Simulation summary

PBEsol gives orthorhombic CaZn2AlSi (space group Imm2, #44) a N(E) within ~0.2 eV of EF of 0.196 states/eV per atom, an intraband plasma frequency ωp (isotropic average) of 4.656 eV and a ⟨ρλ⟩ (orientational average) of 20.67 10⁻¹⁶ Ω m².
PBEsol predicts that tetragonal Zn5SeTe4 (space group I-4m2, #119) (remark: without LO-TO splitting) has a highest optical phonon frequency at Γ of 210 cm^-1.
r2SCAN predicts that tetragonal LiAgGa2S4 (space group I-42m, #121) has an atomic volume of 20.6 Å³/atom.
LDA gives vacancy-ordered double perovskite Rb2SeBr6 (space group Fm-3m, #225) an E_form of -1.50 eV per atom.